Simulation summary

crystal	symmetry	system	theory	remark	result
α-Al2O3	R-3c	interstitial Ni, in the lowest form on its migration path	PBEsol	not checked against measurements	lowest principal value of the force dipole tensor at defect charge q = 0 (positive when it dilates the crystal) 15.6 eV; intermediate principal elastic dipole component, charge 0 (sign convention: positive = expansive) 17.3 eV; highest principal component of the elastic dipole tensor, P_max (charge state 0, positive for expansion of the host) 22.9 eV
anatase TiO2	-	(100) film at -3% biaxial strain, space group Imma	HSE06 on r2SCAN+rVV10 geometries	not checked against measurements; its symmetry isn't settled	calculated bandgap 3.67 eV
gas-phase electron-impact dissociative ionization CH2FBr + e⁻ → Br⁺ + CH2F + 2e⁻	-	-	PBE0-D3(BJ)//ωB97X-D3(BJ)	-	reaction threshold energy from thermochemistry at 0 K 14.66 eV
Re (hcp) bicrystal with a (20-21) symmetric tilt boundary, rotation axis [1-210]	-	-	RPBE	not checked against measurements	W_sep 5.10 J/m²
N at the coincidence interface of Ru(0001) with Si-terminated 3C-SiC(111)	-	one solute atom per 0.76 nm², matched at 4:3 surface cells, rotated by 30°, SiC strained by 1.4% and 1.4%	PBEsol	the same calculation in r2SCAN missed its lab check; an idealized interface, with no sites tried inside the SiC; includes a transfer of charge that parted faces wouldn't have	change in ideal work of separation per segregant atom, Rice-Wang thermodynamic model, segregant on the SiC fracture surface (negative if embrittling) -1.55 eV
Rh(C2H5)(CO)2 adsorbed on Al/Rh-terminated RhAl(110)	-	-	rev-vdW-DF2	-	total net Bader charge summed over the adsorbate atoms -1.03 e; change in work function due to adsorption of one adsorbate per 1.01 nm² 0.08 eV; maximum harmonic vibrational wavenumber of the adsorbate 3068 cm^-1
bare diamond(100), with symmetric dimers (2×1)	-	surface C atom (bonded to 4 C; 1.7 Å below the surface's top heavy atom; one of 8 alike)	r2SCAN on r2SCAN+rVV10 geometries	-	net Bader charge of the carbon atom in the ground state 0.03 e; Bader charge on core-ionised C, counting the hole's positive charge -0.93 e
CH3O adlayer/MoSi2(10-11) (hexagonal phase, Si-terminated)	-	supercell area of 1.07 nm²	rev-vdW-DF2	-	surface work function at 0.9 adsorbates/nm² 4.50 eV; mean atoms-in-molecules (Bader) net charge per adsorbate at 0.9 per square nanometre -0.79 e; surface work function at 1.9 adsorbates/nm² 4.00 eV; mean atoms-in-molecules (Bader) net charge per adsorbate at 1.9 per square nanometre -0.80 e; surface work function at 2.8 adsorbates/nm² 3.56 eV; mean atoms-in-molecules (Bader) net charge per adsorbate at 2.8 per square nanometre -0.81 e
3-cation-layer CeO2(110) slab (fluorite, Fm-3m) in vacuum	-	adsorbate-free	one-shot HSE06 on r2SCAN+rVV10 orbitals and geometries	not checked against measurements; one-shot gaps come out too wide in this compound; the k-mesh can miss a band edge	E_vac − E_CBM averaged over both faces 1.47 eV; calculated bandgap (counting any surface states) 3.84 eV
reaction YCl2(NCO)(g) + e⁻ → YCl(NCO)(g) + Cl⁻(g)	-	-	CCSD(T)//ωB97X-D3(BJ)	not checked against measurements	reaction threshold energy from thermochemistry at 0 K 1.78 eV
BaCu	P63/mmc	r2SCAN lattice parameters and atomic positions	PBEsol + Boltzmann transport with a constant mean free path	not checked against measurements; without dispersion, so weakly bound layers or chains may lie too far apart	transverse ordinary magnetoresistance Δρ/ρ0 (three-axis mean, B × mean free path = 100 T·nm) 4.0 %; transverse ordinary magnetoresistance Δρ/ρ0 (three-axis mean, B × mean free path = 1000 T·nm) 82 %; orbital Δρ/ρ (B ∥ I, three-axis average, Bℓ = 100 T nm) 1.9 %; orbital Δρ/ρ (B ∥ I, three-axis average, Bℓ = 1000 T nm) 26 %
TaCl5* on m-HfO2(001) fluorinated with 7.6 bridging F per nm²	-	molecular adsorption, coverage 0.95 nm⁻²	r2SCAN+rVV10	one of several forms of this termination; the surface is metastable, as it has a lower form	q_ads (Bader, net) -0.05 e; shift in the local vacuum level above the surface upon adsorption 0.31 eV